We ran PBEsol (partly with r2SCAN force constants) + T-matrix on an In_{C} center in 4H-SiC (4H host, defect with net charge -1 on the hexagonal carbon lattice site) (remark: not checked against measurements; the defect's scattering is probably a little low; a weak resonance can come from the cell's size; from a small supercell, whose images affect the defect strongly) and found that its phonon frequency at the scattering resonance is 3.4 THz.